Computed values

LDA gives LaYSc2Zn2In2 in P-4m2 a density of states within about 0.4 eV of the Fermi level of 0.841 states/eV per atom.
LDA gives Ru3IrCo3 in P3m1 (remark: doubtful) a density of states within about 0.4 eV of the Fermi level of 1.119 states/eV per atom, a spin polarisation near the Fermi level of -7.56 % and a largest spin moment on one atom of 1.598 μB.
HSE06+BSE gives Sr2GeO4 in Fddd a refractive index at 589 nm with excitons of 1.858.
r2SCAN gives a neutral Bi interstitial in BaRhBiO6 in P312 (27-atom cell) a largest shift of a host atom of 0.418 Å.
r2SCAN+SOC predicts that Zr substituting for Ta in TaWMo4Al2 in R-3m (1 in 4) has a density of states within about 0.4 eV of the Fermi level of 0.903 states/eV per atom.
PET-MAD-S 1.6 (machine-learned potential) gives a neutral Cu interstitial defect (Cu_{i}) in LiSbS2 in R-3 (48-atom supercell, elemental reference states) a formation energy of -0.14 eV.
HISS predicts that CaLa2CBi in P4/mmm has an elastic constant C33 of 115.8 GPa, an elastic constant C44 of 44.79 GPa and a Poisson's ratio (Hill average) of 0.207.
r2SCAN-L predicts that a neutral In vacancy in AgIn2Ga9 in P4/mmm (24-atom cell) has a density of states within about 0.4 eV of the Fermi level of 0.411 states/eV per atom.
PBEsol predicts that Ba3AlN3(0001) in P63/m (11.1 Å thick film) has a surface energy of 0.43 J/m².
PBEsol gives a neutral vacant Pd site (VPd) in Mg4Pd3 in R-3 (28-atom simulation cell, Mg-rich chemical potentials) a formation energy of 0.17 eV.
MS1 gives Ba3AsPO2Se6 in P3m1 (remark: doubtful: the cell and its end members may not have kept one structure) an energy of mixing from Ba3P2O2Se6 and Ba3As2O2Se6 in the P-3m1 structure of 1.595 meV/atom.
HSE03 predicts that MgHfN2 in R-3m has a calculated smallest direct gap of 3.264 eV.
HSE06+D3(BJ) predicts that a sheet of Hf5S8Se2 in C2/m (2 layers) has a calculated smallest direct gap of 1.879 eV.
PBEsol gives a Lu-on-La substitution (LuLa) (6-fold site) in La3Pt9AlB2 in P-3m1 (1/6 substitution) a density of states within about 0.4 eV of the Fermi level of 0.302 states/eV per atom.
r2SCAN gives ordered PdNiSn0.25Ge0.75 in Fmm2 a density of states within about 0.4 eV of the Fermi level of 0.248 states/eV per atom and an energy of mixing from PdNiSn and PdNiGe in the P21/m structure of 22.98 meV/atom.
MS-PBEl predicts that Sr2MgIr4Ge3 in P-4m2 has a density of states within about 0.4 eV of the Fermi level of 0.367 states/eV per atom.
PBEsol predicts that a neutral Ti vacancy in Mg2ScTi3S8 in R-3m (28-atom cell) has a density of states within about 0.4 eV of the Fermi level of 0.323 states/eV per atom.
BEEF-vdW predicts that a Hf-on-Ti substitution (HfTi) in NiAs-type TiSe in P63/mmc (1/18 substitution) (remark: doubtful: it includes the strain energy of another functional's geometry) has a substitution energy of 0.17 eV.
LAK predicts that Y2Sc3In2N7 in I4mm has a calculated widest gap near the Fermi level of 0.800 eV and a calculated gap between filled and empty levels of 0.800 eV.
optB88-vdW predicts that an Au-on-Rh substitution (AuRh) in Nb3Rh in Pm-3n (doped with 25% gold) has a density of states within about 0.4 eV of the Fermi level of 1.038 states/eV per atom.
SevenNet-l3i5 (machine-learned potential) gives Ti3VO6 in R3 a bulk modulus of 166 GPa.
r2SCAN gives a W-on-vanadium substitution (W_{V}) in Rb2AgVSe4 in Fddd (1/4 substitution) a lattice constant a of 6.059 Å, a lattice constant b of 13.92 Å, a lattice constant c of 24.17 Å, a mean distance from the doped site to its 4 nearest neighbours of 2.349 Å and a change in volume per atom of 1.185 %.
HISS predicts that ordered Cd0.4Zn0.6S0.2Te0.8(11-20) in R3m (6.5 Å thick film) has an ionization energy of 6.17 eV.
PBEsol predicts that U2RuC2 in I4/mmm has a lattice constant a of 3.397 Å, a lattice constant c of 12.31 Å, a density of 14.05 g/cm³, a mean distance to the nearest neighbour of 2.181 Å and a shortest distance between two atoms of 2.128 Å. When it is measured, c = 12.57 Å (filled MoSi2 type).
HSE06 gives a neutral K vacancy (10-fold site) in K2P3 in Fddd (40-atom cell) a calculated widest gap near the Fermi level of 1.317 eV, a net spin moment of the cell of 1 μB and a largest spin moment on one atom of 0.080 μB.
r2SCAN predicts that CaZn4Si3 in P4/mmm has a density of states within about 0.4 eV of the Fermi level of 0.173 states/eV per atom.
HSE06 predicts that a neutral vacant Sr site (VSr) in BaSrBiAt in R3m (28-atom supercell) has a mean outward shift of the defect site's first shell of neighbours of 0.052 Å and a largest shift of a host atom of 0.159 Å.
PBEsol gives Zn substituting for Ge in Mn3GeC in Pm-3m (1 in 7) a density of states within about 0.4 eV of the Fermi level of 0.772 states/eV per atom, a spin polarisation near the Fermi level of -27.32 %, a net spin moment of the cell of 21.83 μB and a largest spin moment on one atom of 1.028 μB.
r2SCAN predicts that a Br-on-B substitution (BrB) in WB in C2/c (1/14 substitution) has a substitution energy of 9.39 eV.
HSE06 gives Ti2ZnGe3(110) in Amm2 (7.7 Å thick film) a density of states within about 0.2 eV of the Fermi level of 0.317 states/eV per atom.
HSE06 gives a neutral vacant B site (VB) (site 1 of 2) in Cd5B3O9Cl in Cm (36-atom supercell, elemental reference states) (remark: doubtful: it includes the strain energy of another functional's geometry) a formation energy of 10.68 eV.
r2SCAN+SOC predicts that an In-on-Cd substitution (InCd) in ThCd2 in P6/mmm (doped with 16.7% indium) has a density of states within about 0.4 eV of the Fermi level of 0.743 states/eV per atom.